ordered HgSe0.2Te0.8 in Cm by Stillinger-Weber (force field) → bulk modulus 44 GPa
molybdenum dioxide (MoO2), atomically thin sheet by DFT-HSE06 → electron affinity 5.76 eV
LiInO2 in R-3m by DFT-PBEsol → bulk modulus 102 GPa
GaAlO3(11-20) surface in R3c, 7.3 Å film by vdW-DF (remark: doubtful: it includes the strain energy of another functional's geometry) → surface energy 1.69 J/m²